First-principles data

| Crystal | System | Method | Remark | Energy relative to AbbA BaaB stacking [meV per unit cell] | Interlayer spacing between the facing atomic planes [Å] |
|---|---|---|---|---|---|
| bilayer of GaSe-type GaInTe2 (Te-Ga-In-Te from the bottom) on GaSe-type GaInTe2 (Te-In-Ga-Te from the bottom) with its upper layer shifted 1/6 of the cell's long diagonal from AbbA AccA stacking | sites lettered from the bottom, anions in capitals, AbbA BaaB is at 1/3 | r2SCAN+rVV10 | not checked against measurements | 58.28 | 3.978 |
| a bilayer of GaSe-type In2SSe (S-In-In-Se from the bottom) in AbbA AccA stacking | sites lettered from the bottom, anions in capitals | optB86b-vdW | not checked against measurements; sensitive to the choice of valence shells | 85.42 | 3.707 |
| bilayer of GaSe-type GaInS2 (S-Ga-In-S from the bottom) on GaSe in AbbA AccA stacking | stacking written from the bottom layer up, anion sites capitalized, lattice mismatch fully accommodated by strain | rev-vdW-DF2 | not checked against measurements; sensitive to the choice of valence shells | 67.80 | 3.800 |
| antiparallel bilayer of GaSe-type AlS midway between AbbA BaaB and AbbA CbbC stacking | stacking sequence read from the bottom up, capital letters denote anions | rev-vdW-DF2 | not checked against measurements | 12.59 | 3.277 |